Computed values

compound & space group & system & method & result \\
\hline
HfVO4 & Pmc21 & -0.5% uniaxial strain along [001] & LDA & longest Hf bond length in the first coordination shell 2.090 Å \\
Lu4Ni9As5 & R-3m & - & PBE & maximum spin magnetic moment on a single atom 0.000 μ_B \\